Calculated properties

## loss of one Br atom from adsorbed Al(CH3)2Br to the Mo(321) surface, leaving Al(CH3)2* and Br*
rev-vdW-DF2 results
remark: this method missed its lab check; the barrier may be too low, as DFT didn't follow the whole path
activation barrier from the adsorbed reactant: 0.15 eV
energy of the transition state relative to the gas-phase reactant: -2.74 eV

## scission of BBB* into B2* and B* on the (011) face of IrSi terminated by Si (axes b < a < c)
RPBE//rev-vdW-DF2 results
remark: the saddle has no imaginary mode on a rigid slab
activation barrier from the adsorbed reactant: 0.66 eV

## decomposition of adsorbed SiOC(CH3)(CHC(CH3)(O)) to adsorbed acetylacetonate and adsorbed atomic silicon on the (10-15) surface of ruthenium, acac: acetylacetonate
RPBE//rev-vdW-DF2 results
activation barrier from the adsorbed reactant: 0.50 eV

## surface dissociation step CH3CH2CH2CH3* + * → CH3CH2CH2CH2* + H* on Ni/Si-terminated NiSi(111)
optB88-vdW//rev-vdW-DF2 results
remark: the same calculation in rev-vdW-DF2 missed its lab check
activation barrier from the adsorbed reactant: 1.37 eV
energy of the transition state relative to the gas-phase reactant: 0.85 eV

## surface dissociation step CH3C(CH3)N* + * → CH3C(CH2)N* + H* on Al/Ni-terminated NiAl(110)
RPBE//rev-vdW-DF2 results
activation barrier from the adsorbed reactant: 1.04 eV

## the reaction Ni(tmeda)* → Ni(CH3N(CH3)CH2CHN(CH3)CH3)* + H* on Ni-terminated δ-Ni2Si(100) (axes b < a < c), tmeda: tetramethylethylenediamine
RPBE//rev-vdW-DF2 results
remark: the barrier may be too low, as DFT didn't follow the whole path
activation barrier from the adsorbed reactant: 1.19 eV

## surface dissociation step CH3CH2CC* + * → CH3CHCC* + H* on Co/Si-terminated CoSi2(110)
optB88-vdW//rev-vdW-DF2 results
remark: the same calculation in rev-vdW-DF2 missed its lab check
activation barrier from the adsorbed reactant: 0.90 eV

## reaction Al(acac)(CH3)* → Al(acac)* + CH3* on Rh(111), acac: acetylacetonate
rev-vdW-DF2 results
remark: this method missed its lab check
activation barrier from the adsorbed reactant: 0.67 eV